Calculated properties

PBEsol gives GaN in the zinc blende structure with As on 4.17% of anion sites (supercell of Ga₄₈N₄₆As₂, σ_ij = 0 for all components) (remark: not checked against measurements) a lattice constant a of 4.545 Å. r2SCAN gives zinc blende GaN with Ca on 4.17% of the cation sites and Sn on 4.17% of the cation sites (stress-free, one quasi-random Ga44Ca2Sn2N48 cell) (remark: not checked against measurements) a lattice constant a of 4.548 Å. LDA predicts that rock salt AlN with Ga on 12.5% of the cation sites and Y on 12.5% of the cation sites (stress-free, one quasi-random Al36Ga6Y6N48 cell) (remark: not checked against measurements) has a lattice constant a of 4.171 Å. r2SCAN gives layered hexagonal (held flat) ZnS with Cd on 50% of the cation sites (stress-free, one quasi-random Zn24Cd24S48 cell) (remark: not checked against measurements) a lattice constant a of 4.168 Å and a lattice constant c of 5.851 Å.